Simulation summary

Formula & System & Theory & Remark & Energy relative to its polar form at -2 V/nm [meV per 10-atom cell] & Energy relative to its polar form at -1 V/nm [meV per 10-atom cell] & Energy relative to its polar form at -0.4 V/nm [meV per 10-atom cell] & Energy relative to its polar form at 0 V/nm [meV per 10-atom cell] & Energy relative to its polar form at 0.4 V/nm [meV per 10-atom cell] & Energy relative to its polar form at 1 V/nm [meV per 10-atom cell] \\
\hline
CuInP2S6-type monolayer of CuBiP2S6 at the transition state of uniform reversal with its dipole like the polar form's & polarization up, applied field D/ε0 normal to the layer, positive upward, frozen atoms & LDA & not checked against measurements & 156.25 & 159.54 & 161.58 & 162.98 & 164.39 & 166.56 \\